Simulation summary

| Compound | Space group | System | Functional | Theoretical smallest direct gap [eV] |
|---|---|---|---|---|
| In5P2AsSb2(11-20) surface | No. 160 | d_slab = 4.4 Å | WC | 1.736 |